Compound & Symmetry & Functional & α$_{V}$/3 at 300 K (r2SCAN) [×10⁻⁶ K⁻¹] & Linear thermal expansivity α averaged from 300 K to 1000 K using the r2SCAN meta-GGA [×10⁻⁶ K⁻¹] & Grüneisen γ (300 K, r²SCAN) & α$_{V}$ B$_{T}$ (300 K, r²SCAN) [MPa/K] & experimental value \\
\hline
eta′-Sn$_{5}$Cu$_{6}$ & - & r²SCAN, quasi-harmonic to first order & 17.8 & 18.3 & 2.13 & 4.85 & linear thermal expansion coefficient = 16.3 10⁻⁶/K (η, monoclinic, 298 to 333 K) \\
Ga2GeS & I-42d & r²SCAN, quasi-harmonic to first order & 8.9 & 9.6 & 0.99 & 1.70 & - \\
V$_{3}$TiB$_{8}$ & P6/mmm, #191 & r²SCAN, quasi-harmonic to first order & 5.6 & 7.78 & 1.47 & 4.62 & - \\
V$_{4}$SrO$_{10}$ & P$\bar{1}$, #2 & r²SCAN, quasi-harmonic to first order & 6.5 & 7.5 & 0.73 & 1.74 & - \\